Simulation summary

r2SCAN on r2SCAN+rVV10 geometries run on bare Ir(111), C atom (bonded to 3 H and C) of intact adsorbed (1,3-cyclohexadiene)(methylcyclopentadienyl)iridium, coverage 0.98 per nm² (remark: partly dissociated, with a bond stretched by over 18%) finished: Bader effective charge of carbon in the ground state = 0.05 e, q_Bader(C) with the core hole (hole charge included) = -1.13 e, gain in QTAIM electron population of the adsorbate due to the core hole (exaggerates the charge transfer) = 0.66